DFT results

Q: What does r2SCAN+rVV10 give for an unsupported (100) film of bct (P42/mnm) GaN, 6 cation layers thick (indexed with a = 5.5 Å, b = 5.5 Å, c = 3.2 Å, (2×1) slab, each surface with 4 adsorbed H2O per 35 Å²) (remark: not checked against measurements)?
A: The mean bond length of OH bound to 1 cation (at the surface) is 1.88 Å and the mean Bader charge of OH bound to 1 cation (at the surface) is -0.69 e.